PET-OMat-S (machine-learned potential) predicts that CoNi3Ge2Si2 (Pm) (under uniaxial strain of +1% in the [001] direction) has an atomic volume of 12.8 Å3/atom.

PBE+D3(BJ) gives TiReSe4 (P-6m2) a crystal density of 7.521 g/cc, an average distance from each atom to its closest neighbor of 2.534 Å, a lattice parameter a of 3.395 Å, a lattice parameter c of 12.17 Å and an average Ti-site bond length (6 nearest neighbors) of 2.545 Å.

MS2 gives InAlP2 (P3m1) (P3m1 order with 17% unlike pairs) an atomic volume of 23.0 Å3/atom.

PW91 predicts that LuIn2Si (P4/mmm) has a bulk elastic modulus of 64 GPa.

GGA-PBE predicts that ScVIr6B (F-43m) has a formation energy per atom of -0.56 eV atom⁻¹.

r²SCAN predicts that ordered Si0.5Sn0.5 (P6_3mc) has an atomic volume of 27.2 Å3/atom.

r²SCAN predicts that tetragonal perovskite KNbO3 ((001) biaxial strain, ε = -2.4%) (remark: doubtful: it relaxed to a cell whose proportions differ from the given one's by over 8%) has a strain energy of 16.40 meV per atom and a mean biaxial stress (tension positive) of -7.595 GPa.

GGA-PBEsol predicts that Ga2AlAs3 (Imm2) ((001) biaxial strain, ε = +1.6%) has a strain energy of 3.849 meV per atom and a mean biaxial stress (tension positive) of 1.680 GPa.